A15 Nb3Rh, Mo_Nb defect, site fraction 1/24
functional: PBEsol
density of states within about 0.4 eV of the Fermi level: 0.937 states/eV per atom